DFT results

Crystal	Case	Theory	Remark	Mean ICOHP of the intact Hf–O back bonds before modification, for surface Hf bonded to 1 F of the added atoms [eV]	Mean ICOHP of the intact Hf–O back bonds after modification, for surface Hf bonded to 1 added F [eV]
amorphous HfO2 after F-for-OH substitution at 6.7 nm⁻², from an initial OH coverage of 6.7 nm⁻²	surface unit cell of 1.20 nm²	r²SCAN+rVV10	a rebuilt layer, which a real surface needn't reach; from a provisional projection; one patch of a glass that a learned potential made	-4.37	-4.51